r2SCAN+rVV10 predicts that the reaction O-V(NMe2)3* + H2O → O-V(NMe2)2(OH)* + HNMe2 (co-reactant's ligand exchange; following O-H* + V(NMe2)4 → O-V(NMe2)3* + HNMe2; the grafted V is bonded to one O of the surface) on silanol-terminated SiO2(101) in the α-cristobalite structure, α_OH = 4.9 OH/nm² (single silanols only) (1.63 nm² cell) (remark: the reference surface isn't in its lowest form; the reference surface relaxed to a lower form) has a TS distance between the V and O atoms that become bonded of 2.26 Å, a TS distance between the H and O atoms that become bonded of 1.60 Å, a TS distance between the H and N atoms that become bonded of 1.51 Å, a TS bond length of the shorter of the two O–H bonds that are cleaved of 1.00 Å, a TS bond length of the longer of the two O–H bonds that are cleaved of 1.07 Å and a d(V–N) at the TS (bond cleaved) of 1.98 Å.